Computed values

## orthorhombic BaH2
DFT-r2SCAN results
density: 4.17 g/cm³
energy above competing phases: -225 meV/atom
cohesive energy: 2.87 eV/atom
observed: density 4.15 g/cm³ (distorted PbCl2 type)

## Li7Al3O8 (space group P-1), element: Li, temperature: 600, vacancies: 2
PET-MAD corrected by r2SCAN, by classical dynamics results
activation energy of Li's diffusion with 2% of its sites empty, in dynamics under a potential corrected by DFT: 0.59 eV

## TlZnAsS3(001) slab (space group Cmce, orthorhombic)
r2SCAN+rVV10 results
semilocal ionisation energy: 4.91 eV
semilocal electron affinity: 2.82 eV

## InAs/Ga2AsSb heterostructure with a cation-first interface and +1.5% strain in Ga2AsSb
VASP (PBE) results
remark: positive if it keeps its carrier in the second material
valence band offset: 0.320 eV
conduction band offset: -0.309 eV

## CuThNSe (space group P4/nmm, tetragonal)
r2SCAN+rVV10 results
volume: 17.8 Å³/atom

## (Mg, In)-codoped AlN (10^15.7 and 10^19 cm⁻³, respectively) grown at 1100 °C with anion share 1 under a hydrogen partial pressure of 10^0 bar and post-annealed at 850 °C
Our DFT code (r2SCAN) results
remark: hydrogen from H2 or its compound with the anion, whichever gives it the lower chemical potential
Fermi level at 300 K: 0.292 eV
acceptor level: 0.309 eV
supersaturation: -0.370 eV

## K2HfO3 (space group Pnma, orthorhombic)
r2SCAN with spin-orbit coupling, ΔSCF scaled to measurement results
energy of Bi³⁺'s A band in absorption: 3.13 eV

## LiBiO2 (space group Ibam, orthorhombic)
r2SCAN+rVV10 results
density: 7.22 g/cm³
energy above competing phases: 12 meV/atom
cohesive energy: 4.09 eV/atom

## Ge, doped with 10^20.2 cm⁻³ Al, grown at 750 °C
VASP (PBEsol with hybrid band edges) results
log10 of the holes per cm³: 20.20
acceptor level: 0.00694 eV
supersaturation: -0.0561 eV

## scheelite-type PbMoO4
DFT-r2SCAN results
density: 6.79 g/cm³
energy above competing phases: -87 meV/atom
cohesive energy: 5.28 eV/atom
observed: density 6950 kg/m³ (scheelite, 298 K)

## Ca3Ni8Cd (space group R-3m, rhombohedral)
DFT-r2SCAN results
formation energy: -0.10 eV/atom

## GdNiGa4 (space group Cmcm, orthorhombic), H interstitial (H_i)
DFT-r2SCAN results
binding energy of one added H atom: -0.44 eV
volume that one added H atom takes up: 4.9 Å³
change of the cell's net moment with one H atom added: 0.02 μB